Computed values

[r2SCAN+rVV10 with HSE06 band edges] P3221 SiO2(10-10) on P2/c InNbO4(010): valence band lineup (SiO₂ measured from InNbO₄) = 0.429 eV, conduction band lineup (SiO₂ measured from InNbO₄) = 3.42 eV
[r2SCAN+rVV10 with HSE06 band edges] Fd-3m Si (110) covered by I-42d AgGaS₂ (110): valence band lineup (AgGaS₂ measured from Si) = -1.15 eV, conduction band lineup (AgGaS₂ measured from Si) = 0.00613 eV
[r2SCAN+rVV10] film of P4₂/mnm MgF₂ (100) on Pm-3m KZnF₃ (100): work of separation (WoS) = 0.757 J/m2, shortest film–substrate distance = 1.88 Å, interfacial dipole energy = 1.20 eV
[r2SCAN+rVV10 with HSE06 band edges] P4₂/mnm IrO₂ (110) on top of Fm-3m MgO (100) (remark: this method failed a lab check: a barrier's change between two metals on one substrate): φBn = 4.48 eV, φBp = 2.21 eV